Simulation summary

compound & space group & method & result \\
\hline
hexagonal LaScZn$_{4}$ & #191 & r2SCAN & D$_{calc}$ 6.11 g/cm³; formation energy ΔE$_{cp}$ relative to the most competing phases -14 meV atom⁻¹; density of states at the Fermi energy 0.62 per eV per atom \\
rhombohedral ScZr$_{4}$Se$_{8}$ & #166 & r2SCAN & D$_{calc}$ 5.51 g/cm³; formation energy ΔE$_{cp}$ relative to the most competing phases 2 meV atom⁻¹; E$_{coh}$ 5.27 eV/atom; density of states at the Fermi energy 0.38 per eV per atom \\